DFT results

WCdMg$_{2}$O$_{6}$ in P2$_{1}$, no. 4, (10-1) slab
functional: DFT-r2SCAN
ionization potential: 7.00 eV

ZrCu$_{2}$Te$_{3}$ in C2/m, no. 12, (20-1) slab
functional: r2SCAN+rVV10
ionization potential: 4.72 eV

LiNaS in P4/nmm, no. 129, (001) slab
functional: DFT-r2SCAN
ionization potential: 3.83 eV

BiCsSiS$_{4}$ in P2$_{1}$/c, no. 14, (100) slab
functional: DFT-r2SCAN
ionization potential: 4.13 eV

Mg$_{4}$Bi$_{2}$O$_{9}$ in P-3c1, no. 165, (0001) slab
functional: DFT-r2SCAN
ionization potential: 6.16 eV

PtBa$_{2}$Te in Fm-3m, no. 225, (110) slab
functional: DFT-r2SCAN
ionization potential: 3.71 eV

Ba2HfTiO6 in Fm-3m, (100) surface
functional: r2SCAN+rVV10
ionization potential: 4.05 eV

BeHgSe$_{2}$ in I-42d, no. 122, (102) slab
functional: DFT-r2SCAN
ionization potential: 5.93 eV

BeCdS$_{2}$ in I-42d, no. 122, (102) slab
functional: r2SCAN+rVV10
ionization potential: 6.51 eV

Zn$_{26}$CdO$_{27}$ in F-43m, no. 216, (110) slab
functional: DFT-r2SCAN
ionization potential: 6.09 eV

AlNi$_{3}$LiO$_{5}$ in C2/m, no. 12, (151) slab
functional: r2SCAN+U
ionization potential: 5.21 eV

SnCdCu$_{2}$Te$_{2}$Se$_{2}$ in C2, no. 5, (100) slab
functional: r2SCAN+rVV10
ionization potential: 4.93 eV

LaSbO$_{3}$ in P2$_{1}$/m, no. 11, (001) slab
functional: DFT-r2SCAN
ionization potential: 4.92 eV

Sr5Ta4O15 in P-3m1, (0001) surface
functional: r2SCAN+rVV10
ionization potential: 5.30 eV

TmAgMo2O8 in P2/c, (100) surface
functional: DFT-r2SCAN
remark: 4f levels left out
ionization potential: 6.21 eV

corundum-type Ta$_{2}$Mg$_{4}$O$_{9}$, (0001) slab
functional: DFT-r2SCAN
ionization potential: 5.66 eV